Calculated properties

chalcopyrite LiGaTe2 (I-42d)
functional: HSE06
calculated direct gap E_g^dir: 2.63 eV
experiment: band gap 2.31 eV (chalcopyrite)